Calculated properties

## rock-salt SnAs (Fm-3m, #225)
r2SCAN+rVV10 results
magnetic moment: 0.00 μB per atom

## KLiO (P4/nmm, #129)
DFT-HSE06 results
magnetic moment: 0.00 μB per atom

## Li2Se (P42/mnm, #136)
r2SCAN+rVV10 results
magnetic moment: 0.00 μB per atom

## PbSn3S4 (Cmc21, #36)
r2SCAN+rVV10 results
magnetic moment: 0.00 μB per atom

## CsNa2NbS4 (I-42m)
r2SCAN+rVV10 results
magnetic moment: 0.00 μB per atom

## K2TeI2Br4 (I4/m)
r2SCAN+rVV10 results
magnetic moment: 0.00 μB per atom

## Sc5Sn3 (P63/mcm, #193)
DFT-r2SCAN results
remark: the magnetic order is undecided
magnetic moment: 0.00 μB per atom

## beta-AgBiSe2
DFT-r2SCAN results
magnetic moment: 0.00 μB per atom

## SrAuGe (P-6m2, #187)
DFT-r2SCAN results
magnetic moment: 0.00 μB per atom

## ordered InSn0.5Ge0.5Se (R3m, #160)
r2SCAN+rVV10 results
magnetic moment: 0.00 μB per atom

## Cs6HTe2F (Fm-3m, #225)
r2SCAN+rVV10 results
magnetic moment: 0.00 μB per atom

## Li3AlF6 (R-3m, #166)
r2SCAN+rVV10 results
magnetic moment: 0.00 μB per atom